DFT results

crystal & space group & method & misfit strain for the best simple symmetry-preserving match to GaAs(001) [%] \\
\hline
Fe2Co3B2 & I4_1/amd & r2SCAN & 1.6 \\
Fe8Co7B2 & P4/mbm & r2SCAN & 1.6 \\